First-principles data

r²SCAN predicts that NaCl-type LaBi (without spin polarization) has a volumetric mass density of 7.82 g/cm3, a cohesive energy of 4.42 eV per atom and a D(EF) of 0.066 per eV per atom.
r²SCAN+rVV10 gives half-Heusler MgNiSb a volumetric mass density of 6.26 g/cm3, an E_hull (compound itself excluded from the hull) of -49 meV per atom, a cohesive energy of 3.61 eV per atom and a D(EF) of 0.47 per eV per atom.
GGA-PBEsol gives Cu2TeSe2 [#12] a volumetric mass density of 6.97 g/cm3, an E_hull (compound itself excluded from the hull) of 138 meV per atom and a D(EF) of 0.40 per eV per atom.
r²SCAN gives AgCdGaTe3 [I-42d] a volumetric mass density of 5.79 g/cm3, an E_hull (compound itself excluded from the hull) of 10 meV per atom and a cohesive energy of 2.67 eV per atom.
r²SCAN+rVV10 gives NiAsSe [#198] a volumetric mass density of 7.17 g/cm3, an E_hull (compound itself excluded from the hull) of -18 meV per atom, a cohesive energy of 3.90 eV per atom and a D(EF) of 0.51 per eV per atom. In experiments on NiAsSe (jolliffeite, Pa-3), the density is 7.1 g/cm³.
GGA-PBEsol gives ordered Zr0.25Ti0.75N [#65] a volumetric mass density of 6.06 g/cm3, an E_hull (compound itself excluded from the hull) of 49 meV per atom and a D(EF) of 0.41 per eV per atom.
r²SCAN+U predicts that LiGdCu6O8 [P2/m] has a volumetric mass density of 6.67 g/cm3 and an E_hull (compound itself excluded from the hull) of 54 meV per atom.
r²SCAN gives Sc4AsTe3 [#65] a volumetric mass density of 5.44 g/cm3, an E_hull (compound itself excluded from the hull) of 49 meV per atom, a cohesive energy of 4.62 eV per atom and a D(EF) of 0.54 per eV per atom.
r²SCAN+rVV10 gives β-NaFeO2-type LiGaSe2 a volumetric mass density of 4.22 g/cm3, an E_hull (compound itself excluded from the hull) of -73 meV per atom and a cohesive energy of 3.55 eV per atom. As measured, it has a density of 4.24 g/cm³ (single crystal, calculated from X-ray cell).
r²SCAN predicts that NdAl3(BO3)4 [#155] has a volumetric mass density of 4.16 g/cm3 and an E_hull (compound itself excluded from the hull) of -12 meV per atom. When it is measured, the density is 4.15 g/cm³ (huntite, from lattice constants).
r²SCAN predicts that the calcium scandium oxide CaSc4O6 [#63] has a volumetric mass density of 4.11 g/cm3, an E_hull (compound itself excluded from the hull) of 50 meV per atom, a cohesive energy of 6.67 eV per atom and a D(EF) of 0.32 per eV per atom.
r²SCAN gives α-SnWO4 a volumetric mass density of 7.36 g/cm3, an E_hull (compound itself excluded from the hull) of 2 meV per atom and a cohesive energy of 5.79 eV per atom.
r²SCAN predicts that ordered Mg0.5Zn0.5Al [#63] has a volumetric mass density of 3.42 g/cm3, an E_hull (compound itself excluded from the hull) of 41 meV per atom, a cohesive energy of 2.62 eV per atom and a D(EF) of 0.32 per eV per atom.
r²SCAN predicts that YNiSb [F-43m] has a volumetric mass density of 7.05 g/cm3, an E_hull (compound itself excluded from the hull) of -53 meV per atom and a cohesive energy of 4.75 eV per atom.
rev-vdW-DF2 predicts that N [#136] has a volumetric mass density of 1.06 g/cm3 and an E_hull (compound itself excluded from the hull) of -47 meV per atom. In experiments on N2 (face-centred cubic, Pa-3), the density is 1.026 g/cm³ (single crystal).
r²SCAN gives intermetallic YNi2Al3 [#191] a volumetric mass density of 5.07 g/cm3, an E_hull (compound itself excluded from the hull) of -7 meV per atom, a cohesive energy of 4.72 eV per atom and a D(EF) of 0.36 per eV per atom.
r²SCAN predicts that the iron copper antimonide FeCuSb [#129] has a volumetric mass density of 8.37 g/cm3, an E_hull (compound itself excluded from the hull) of 47 meV per atom, a cohesive energy of 3.65 eV per atom and a D(EF) of 0.38 per eV per atom.
r²SCAN predicts that Mn3Fe3Ga2 [P-6m2] has a volumetric mass density of 7.35 g/cm3, an E_hull (compound itself excluded from the hull) of 74 meV per atom, a cohesive energy of 3.75 eV per atom and a D(EF) of 0.67 per eV per atom.
r²SCAN predicts that CaLa2Co [R3m] has a volumetric mass density of 4.53 g/cm3, an E_hull (compound itself excluded from the hull) of 82 meV per atom, a cohesive energy of 3.63 eV per atom and a D(EF) of 0.82 per eV per atom.
r²SCAN+rVV10 gives NaAg2AsSe4 [I-42m] a volumetric mass density of 4.94 g/cm3, an E_hull (compound itself excluded from the hull) of 56 meV per atom and a cohesive energy of 2.98 eV per atom.
r²SCAN gives intermetallic HfSn [#198] a volumetric mass density of 10.99 g/cm3, an E_hull (compound itself excluded from the hull) of 98 meV per atom, a cohesive energy of 5.11 eV per atom and a D(EF) of 0.86 per eV per atom.
r²SCAN predicts that intermetallic Ca2PdZn2 [#71] has a volumetric mass density of 4.84 g/cm3, an E_hull (compound itself excluded from the hull) of 23 meV per atom, a cohesive energy of 2.72 eV per atom and a D(EF) of 0.55 per eV per atom.
r²SCAN+rVV10 predicts that V3Te4 [C2/m] has a volumetric mass density of 6.59 g/cm3, an E_hull (compound itself excluded from the hull) of 0 meV per atom, a cohesive energy of 4.14 eV per atom and a D(EF) of 0.18 per eV per atom.
r²SCAN predicts that intermetallic Fe5Pt3 [#65] has a volumetric mass density of 13.22 g/cm3, an E_hull (compound itself excluded from the hull) of 32 meV per atom, a cohesive energy of 5.29 eV per atom and a D(EF) of 0.55 per eV per atom.